Computed values

Q: What does r2SCAN give for Ti24BN15 in R3 (non-spin-polarized)?
A: The volumetric mass density is 5.05 g/cm^3, the E_coh is 6.30 eV per atom and the density of states at the Fermi level is 0.454 per eV per atom.

Q: What does the study of doping limits (r2SCAN, against HSE06's band edges) give for AgZn3GaS5 in P1?
A: The n-type doping limit below the CBM is 0.93 eV and the E_pin(p-type) − E_VBM is 0.71 eV.

Q: What does r2SCAN+rVV10 give for the (22-1) surface of Rb2TeSe4 in C2/m?
A: The surface formation energy is 0.3 J/m2.

Q: What does r2SCAN give for the (213) surface of Ta4BeB3 in Amm2?
A: The surface formation energy is 3.7 J/m2.

Task: estimate the HSE06 result for Ba15SrHf4Ti12O48 in R3m.
Answer: magnetic moment 0.0 μ_B/atom

Task: estimate the r2SCAN result for FeGaGe in Fmmm.
Answer: highest magnetic moment on any atom 2.15 Bohr magnetons, μ0M 0.00 T, magnitude of the spin polarisation P at the Fermi energy 0.00 % and energy by which FM order is favored over the best competing order -9 meV per magnetic atom

Q: What does r2SCAN give for Ir5Pt in P4/mmm?
A: The G is 196 GPa and the Young's modulus of elasticity is 496 GPa.

Q: What does r2SCAN give for TiSn(BO3)2 in R3?
A: The volumetric mass density is 4.05 g/cm^3 and the E_coh is 6.21 eV per atom.